Relaxed structures from a DFT study of the reaction GeH4(g) + H* → GeH3* + H2(g) (exchange with a surface group; the molecule's H atom bonds to the surface group's H atom, and the rest of the molecule stays on the surface) at a surface In atom on H-covered InN(0001)

They can include metastable forms and reference structures, such as a clean host or a free molecule. Learned potentials proposed many of the starting structures, and made any amorphous part.

A slab (B3F9GeH22In48N48), relaxed in r2SCAN+rVV10 with the first 45 atoms held:
131
Lattice="12.2549 0 0 -6.1275 10.6131 0 0 0 27.5" pbc="T T F"
F 3.507 1.156 6
F 9.5 2.459 6
F -0.753 3.46 6
F -2.62 4.693 6
F 3.373 5.997 6
F 5.375 6.998 6
F 3.507 8.231 6
F -2.754 9.535 6
F -0.753 10.536 6
B 4.085 0 6.457
B -2.042 3.538 6.457
B 4.085 7.075 6.457
H 10.213 0 6.987
H 1.021 1.769 6.987
H 7.149 1.769 6.987
H 4.085 3.538 6.987
H 1.021 5.307 6.987
H 7.149 5.307 6.987
H -2.043 7.075 6.987
H -5.106 8.844 6.987
H 1.021 8.844 6.987
N 4.085 0 7.997
N 10.213 0 7.997
N 1.021 1.769 7.997
N 7.149 1.769 7.997
N -2.042 3.538 7.997
N 4.085 3.538 7.997
N 1.021 5.307 7.997
N 7.149 5.307 7.997
N -2.043 7.075 7.997
N 4.085 7.075 7.997
N -5.106 8.844 7.997
N 1.021 8.844 7.997
In 2.042 0 8.685
In 8.17 0 8.685
In -1.021 1.769 8.685
In 5.106 1.769 8.685
In 2.042 3.538 8.685
In 8.17 3.538 8.685
In -1.021 5.307 8.685
In 5.106 5.307 8.685
In -4.085 7.075 8.685
In 2.042 7.075 8.685
In -1.021 8.844 8.685
In 5.106 8.844 8.685
N 2.037 0.001 10.847
N 8.169 0.001 10.826
N -1.022 1.768 10.847
N 5.106 1.773 10.847
N 2.041 3.539 10.826
N 8.166 3.539 10.847
N -1.021 5.31 10.847
N 5.108 5.303 10.844
N 2.036 7.076 10.844
N 8.168 7.076 10.826
N -1.021 8.842 10.847
N 5.107 8.85 10.844
In 10.209 0 11.548
In 1.021 1.773 11.547
In 7.149 1.768 11.547
In 4.081 3.54 11.548
In 1.021 5.306 11.548
In 7.147 5.31 11.549
In -2.047 7.076 11.548
In 4.084 7.076 11.546
In 1.022 8.847 11.547
In 7.148 8.843 11.548
In 4.083 0.001 11.556
In -2.044 3.539 11.559
N 4.082 0.002 13.742
N 1.022 1.781 13.695
N 7.153 1.763 13.694
N -2.045 3.541 13.747
N 4.07 3.542 13.694
N 1.027 5.301 13.695
N 7.148 5.321 13.695
N -2.057 7.076 13.695
N 4.083 7.077 13.719
N 7.15 8.835 13.694
N 1.026 8.856 13.693
N 4.071 10.612 13.694
In 2.003 0.001 14.391
In 11.246 1.738 14.395
In 5.12 1.803 14.391
In 8.13 3.544 14.396
In -1.002 5.339 14.396
In 5.112 5.291 14.398
In 2.02 7.079 14.396
In -1.005 8.816 14.391
In 5.114 8.863 14.397
In 8.168 0.002 14.451
In 2.039 3.541 14.452
In 8.167 7.077 14.453
N 1.999 0.004 16.563
N 8.166 0.005 16.574
N 11.245 1.736 16.569
N 5.123 1.803 16.562
N 2.036 3.54 16.576
N 8.126 3.546 16.569
N -1.002 5.343 16.57
N 5.115 5.278 16.557
N 2.008 7.083 16.553
N 8.166 7.077 16.577
N -1.007 8.812 16.562
N 5.121 8.874 16.553
In 4.081 0.003 16.886
In 10.208 3.542 16.891
In 4.082 7.078 16.986
In 1.028 1.792 17.403
In 7.158 1.752 17.403
In 4.061 3.543 17.393
In 1.038 5.301 17.394
In 7.144 5.332 17.398
In -2.071 7.079 17.404
In 7.149 8.829 17.393
In 1.031 8.862 17.391
In 4.062 10.605 17.393
H 0.996 1.751 19.135
H 7.138 1.8 19.134
H 4.098 3.529 19.126
H 7.087 5.322 19.133
H 1.069 5.361 19.129
H 4.171 7.036 19.072
H -2.019 7.078 19.136
H 1.02 8.824 19.124
H 7.129 8.866 19.127
H 4.096 10.553 19.129
Ge 4.161 7.01 20.641
H 4.279 5.549 21.018
H 2.833 7.627 21.022
H 5.358 7.842 21.054

A slab (B3F9GeH20In48N48), relaxed in r2SCAN+rVV10 with the first 45 atoms held:
129
Lattice="12.2549 0 0 -6.1275 10.6131 0 0 0 27.5" pbc="T T F"
F 3.507 1.156 6
F 9.5 2.459 6
F -0.753 3.46 6
F -2.62 4.693 6
F 3.373 5.997 6
F 5.375 6.998 6
F 3.507 8.231 6
F -2.754 9.535 6
F -0.753 10.536 6
B 4.085 0 6.457
B -2.042 3.538 6.457
B 4.085 7.075 6.457
H 10.213 0 6.987
H 1.021 1.769 6.987
H 7.149 1.769 6.987
H 4.085 3.538 6.987
H 1.021 5.307 6.987
H 7.149 5.307 6.987
H -2.043 7.075 6.987
H -5.106 8.844 6.987
H 1.021 8.844 6.987
N 4.085 0 7.997
N 10.213 0 7.997
N 1.021 1.769 7.997
N 7.149 1.769 7.997
N -2.042 3.538 7.997
N 4.085 3.538 7.997
N 1.021 5.307 7.997
N 7.149 5.307 7.997
N -2.043 7.075 7.997
N 4.085 7.075 7.997
N -5.106 8.844 7.997
N 1.021 8.844 7.997
In 2.042 0 8.685
In 8.17 0 8.685
In -1.021 1.769 8.685
In 5.106 1.769 8.685
In 2.042 3.538 8.685
In 8.17 3.538 8.685
In -1.021 5.307 8.685
In 5.106 5.307 8.685
In -4.085 7.075 8.685
In 2.042 7.075 8.685
In -1.021 8.844 8.685
In 5.106 8.844 8.685
N 5.108 1.776 10.848
N 11.235 1.765 10.845
N 2.049 3.533 10.836
N 8.167 3.536 10.846
N -1.024 5.313 10.846
N -4.081 7.08 10.826
N 2.036 7.082 10.845
N -1.018 8.836 10.835
N 5.113 8.849 10.847
N -4.093 10.61 10.835
N 2.038 10.611 10.825
N 5.104 5.298 10.858
In 1.022 1.757 11.546
In 7.15 1.765 11.547
In 1.019 5.308 11.531
In 7.157 5.313 11.537
In 4.082 7.083 11.547
In -2.045 10.605 11.533
In 4.078 10.612 11.544
In -2.041 3.538 11.555
In 4.086 3.529 11.578
In -2.043 7.083 11.559
In -5.099 8.846 11.56
In 1.012 8.85 11.559
N 1.027 1.749 13.691
N 7.159 1.753 13.693
N -2.04 3.538 13.738
N 1.018 5.308 13.678
N 7.167 5.324 13.685
N -2.05 7.092 13.702
N 4.078 7.093 13.735
N -5.084 8.848 13.703
N 1.004 8.861 13.702
N -2.047 10.595 13.685
N 4.07 10.61 13.686
N 4.082 3.517 13.76
In 5.139 5.312 14.341
In 5.13 1.704 14.396
In 11.249 1.732 14.388
In 1.992 3.532 14.392
In 8.135 3.536 14.388
In -1.013 5.347 14.39
In 1.994 7.088 14.387
In 5.14 8.887 14.391
In -4.077 7.086 14.46
In -1.031 8.848 14.463
In -4.068 10.61 14.459
In 2.045 10.605 14.457
N 2.044 0.007 16.587
N 5.14 1.723 16.57
N 11.246 1.728 16.554
N 2.003 3.535 16.555
N 8.138 3.55 16.554
N -0.987 5.332 16.557
N 5.136 5.309 16.557
N 1.996 7.076 16.554
N 8.169 7.074 16.582
N -1.031 8.841 16.59
N 5.131 8.884 16.56
N 2.041 10.61 16.579
In -2.034 3.536 16.885
In 4.077 3.501 16.88
In 4.067 7.11 16.883
In 1.022 1.741 17.404
In 7.176 1.753 17.404
In 1.025 5.306 17.408
In 7.191 5.333 17.414
In -2.047 7.089 17.4
In -5.078 8.848 17.403
In 0.994 8.87 17.401
In -2.057 10.586 17.438
In 4.056 10.612 17.41
H 10.25 0.002 19.138
H 0.932 1.903 19.124
H 7.226 1.872 19.128
H 7.03 5.239 19.135
H 1.097 5.29 19.136
H -2.04 6.907 19.122
H 1.067 8.804 19.132
H 7.109 8.832 19.135
Ge 4.084 0 20.053
H 2.815 0.656 20.59
H 5.286 0.773 20.588
H -1.977 9.184 20.581
